Simulation summary

With PBE, we obtain for the (010) surface of SiGe (Imm2) (6.5 Å film, hydrogen-capped) an ionization energy of 4.59 eV. With HSE06@PBE, we obtain for the (11-20) surface of LiBiO3 (R-3c) (10.8 Å film) an ionization energy of 8.71 eV.